Computed values

monoclinic (P21/c) ZrO$_{2}$ with Al on 12.5% of the cation sites and compensating vacancies on 3.12% of the O sites, with the dopants clustered on neighbouring sites, stress-free, Zr28Al4O62 cell; r2SCAN+rVV10; average dynamical charge of Al, Born (transverse): 3.37 e; average dynamical charge of Zr, Born (transverse): 5.17 e; average dynamical charge of O, Born (transverse): -2.55 e